Calculated properties

formula  space group  system  functional  calculated VBM–CBM gap [eV]
Sb2Se2Te  R3m  sheet, 2 layers  HSE03  0.47